DFT-LDA gives bismuth niobate (Cmc21) a heat of formation of -2.47 eV per atom.
DFT (PBEsol) predicts that W4B3C3 (Amm2) (1/1 superlattice) has a heat of formation of 0.30 eV per atom.
DFT (PBEsol) gives ZnSiAsP (I212121) (1/1 superlattice) a heat of formation of -0.23 eV per atom.
HSE06 hybrid DFT gives copper(I) tetrabromoaluminate (I-4) a heat of formation of -1.09 eV per atom.
r2SCAN meta-GGA predicts that LuScSe2 (P-6m2) (2 + 2 superlattice) has a heat of formation of -1.82 eV per atom.
PET-OMAD-S (machine-learned potential) predicts that Ir2SiGeP2 (Pm) (1/1 superlattice) has a heat of formation of -0.60 eV per atom.
WC gives Pb2Sb2O4ICl (Amm2) (remark: doubtful: it includes the strain energy of another functional's geometry) a heat of formation of -1.25 eV per atom.
DFT (PBEsol) gives TiNi2Al2 (R3m) a heat of formation of -0.29 eV per atom.
HSE06 hybrid DFT predicts that Cu2InGaO4 (R-3m) (1/1 superlattice) has a heat of formation of -1.27 eV per atom.
TM gives Cr2Co (Fd-3m) (remark: doubtful: it includes the strain energy of another functional's geometry) a heat of formation of 0.34 eV per atom.
r²SCAN+D3(BJ) gives HfZrSe2Te2 (P-3m1) (2 + 2 superlattice) a heat of formation of -1.29 eV per atom.
PET-OMAD-S+D3(BJ) (machine-learned potential) predicts that Ba2Ca4SeTe5 (C2/m) has a heat of formation of -1.73 eV per atom.
MACE-MPA-0 (machine-learned potential) predicts that Mn2NiPdAl4 (Pmmm) (1/1 superlattice) has a heat of formation of -0.52 eV per atom.
MACE-MPA-0 (machine-learned potential) predicts that ordered RhAl0.5In0.5 (R-3m) (2/2 superlattice) has a heat of formation of -0.71 eV per atom.
DFT (PBEsol) gives IrPb2 (Fm-3m) a heat of formation of 0.16 eV per atom.
r2SCAN meta-GGA gives an ultrathin sheet of ordered GaTe0.5Se0.5 (remark: doubtful: it includes the strain energy of another functional's geometry) a heat of formation of -0.52 eV per atom.
HSE06 hybrid DFT gives SrMgPF (P4/nmm) a heat of formation of -2.18 eV per atom.
TPSS predicts that Hf2O (P-3m1) (remark: doubtful: it includes the strain energy of another functional's geometry) has a heat of formation of -1.81 eV per atom.
vdW-DF predicts that ordered Hf0.5Zr0.5C (P63/mmc) (remark: doubtful: it includes the strain energy of another functional's geometry) has a heat of formation of -0.96 eV per atom.
LAK predicts that Li4AgAuSb2 (P-4m2) (2/2 superlattice) (remark: doubtful: it includes the strain energy of another functional's geometry) has a heat of formation of -0.44 eV per atom.
MACE-MPA-0 (machine-learned potential) predicts that CoNi (P4/nmm) has a heat of formation of -0.01 eV per atom.
PET-OMat-S (machine-learned potential) gives PdPtSi (P63mc) a heat of formation of -0.68 eV per atom.
r²SCAN+rVV10 gives MoNi3Pd4 (P-4m2) (remark: doubtful: it includes the strain energy of another functional's geometry) a heat of formation of 0.06 eV per atom.
r²SCAN+D3(BJ) predicts that molybdenum disulphide (R-3m) has a heat of formation of -0.76 eV per atom. As measured, MoS2 (P63/mmc) has a formation enthalpy of -275.4 kJ/mol (298 K).